ThMn2B2C (space group I4/mmm) by r2SCAN -> theoretical E_g 0.00 eV
SnBe2SiAs4 (space group I-4) by DD-r2SCANH with spin-orbit coupling -> theoretical E_g 1.25 eV
Rb2TeO3 (space group P21/c) by HSE06 -> theoretical E_g 5.08 eV
Be2GeSiN4 (space group I-4) by HSE06 -> theoretical E_g 4.72 eV
InMg11Se4S8 (space group P1) by r2SCANh -> theoretical E_g 1.63 eV
TiHf15Mg16N32 (space group P-4m2) by r2SCANh -> theoretical E_g 1.69 eV
Hf2CsS4 (space group P21/m) by r2SCAN -> theoretical E_g 0.00 eV
Sc3YRb4S8 (space group R-3m) by HSE06 -> theoretical E_g 2.89 eV